Calculated properties

orthorhombic xenon [Fmmm] / PET-OMat-S+D3(BJ) (machine-learned potential) / energy relative to bcc: 7.25 meV per atom
palladium / EAM (force field) / energy relative to bcc: -25.81 meV per atom